Calculated properties

[r²SCAN] Ho2S3 (#62), 600 K: 50% thermal conductivity accumulation frequency = 51 cm⁻¹, 90% thermal conductivity accumulation frequency = 120 cm⁻¹
[r2SCAN+rVV10] CaGaAlSe4 (#125), 600 K: 50% thermal conductivity accumulation frequency = 48 cm⁻¹, 90% thermal conductivity accumulation frequency = 148 cm⁻¹